At the r²SCAN+rVV10 level, monoclinic Cd2As3I (No. 15) shows a C44 of 22.3 GPa, a C55 of 19.8 GPa, a C66 of 28.6 GPa, a C15 of -5.1 GPa, a C25 of -3.8 GPa and a C35 of -3.1 GPa.
According to r²SCAN+U, Mn3Cr(PO4)6 (R3) has a C11 of 158 GPa, a C12 of 24.6 GPa, a C13 of 49.8 GPa, a C33 of 113 GPa, a C44 of 57.1 GPa and a C14 of -5.6 GPa.
At the DFT (r2SCAN) level, Cu2ZnSnSe3S (Cm) shows a C11 of 110 GPa, a C12 of 33.2 GPa, a C13 of 55.7 GPa, a C22 of 115 GPa, a C23 of 55.5 GPa and a C33 of 90.6 GPa.
According to DFT (r2SCAN), monoclinic KV3O8 (potassium trivanadate) (No. 11) has a C46 of 6.2 GPa.
At the DFT (r2SCAN) level, trigonal Pd2Pt7 (No. 162) shows a C11 of 342 GPa, a C12 of 201 GPa, a C13 of 196 GPa, a C33 of 338 GPa, a C44 of 46.3 GPa and a C15 of 11.3 GPa.
At the DFT (r2SCAN) level, monoclinic Ag3Zn2F8 (No. 12) shows a C46 of 11.7 GPa.
At the DFT (r2SCAN) level, tetragonal Pd5Au4Bi (No. 123) (remark: elastically unstable) shows a C11 of 151 GPa, a C12 of 156 GPa, a C13 of 130 GPa, a C33 of 198 GPa, a C44 of 58.7 GPa and a C66 of 74.1 GPa.
According to r²SCAN+rVV10, ammineite (Cu(NH3)2Cl2) has a C11 of 42.8 GPa, a C12 of 20.0 GPa, a C13 of 14.3 GPa, a C22 of 46.0 GPa, a C23 of 16.0 GPa and a C33 of 38.6 GPa.
According to DFT (r2SCAN), orthorhombic Ti6Co5Pt (No. 71) has a C11 of 281 GPa, a C12 of 122 GPa, a C13 of 105 GPa, a C22 of 268 GPa, a C23 of 120 GPa and a C33 of 280 GPa.
According to DFT (r2SCAN), orthorhombic La2Rh2Cu (No. 71) has a C11 of 132 GPa, a C12 of 79.4 GPa, a C13 of 76.8 GPa, a C22 of 135 GPa, a C23 of 56.3 GPa and a C33 of 155 GPa.
At the DFT (r2SCAN) level, orthorhombic Ti4Mn3Ru (No. 47) shows a C44 of 86.3 GPa, a C55 of 67.7 GPa and a C66 of 62.9 GPa.
At the DFT (r2SCAN) level, monoclinic Ta2Cr3B4 (No. 14) shows a C46 of 2.7 GPa.